Computed values

According to r²SCAN, the (11-20) surface of Pt₂AuPb₄ (R-3m) has a surface energy γ of 0.63 J/m2.